{"formula": "Au(111) with 0.9 F per nm² on its terrace", "case": "etch step *AuF + *F → AuF2(g) (the Au is an adatom, and takes F from the terrace), 1.16 nm² cell", "xc": "r²SCAN+rVV10", "remark": "not checked against measurements", "reaction energy with the products still adsorbed [eV]": -0.45}